{"formula": "bare NiSi(010), in the setting Pnma, whose b is the shortest axis", "case": "recoil ejection of Ni from the surface, kick along the outward normal to the Ni atom, which has 3 Ni-Ni and 4 Ni-Si bonds to the surface and lies 0.03 Å below the highest atom, 1.13 nm² cell at 0 K, one trajectory after a recoil of 7.637 eV", "xc": "r2SCAN molecular dynamics", "magnetic moment from the spin density inside the Ni's atomic spheres at a simulation time of 10.31 fs [μB]": 0.00, "magnetic moment from the spin density inside the Ni's atomic spheres at a simulation time of 22.11 fs [μB]": 0.00, "magnetic moment from the spin density inside the Ni's atomic spheres at a simulation time of 35.45 fs [μB]": 1.03, "magnetic moment from the spin density inside the Ni's atomic spheres at a simulation time of 47.94 fs [μB]": 1.13, "magnetic moment from the spin density inside the Ni's atomic spheres at a simulation time of 65.15 fs [μB]": 1.25, "magnetic moment from the spin density inside the Ni's atomic spheres at a simulation time of 86.06 fs [μB]": 1.42}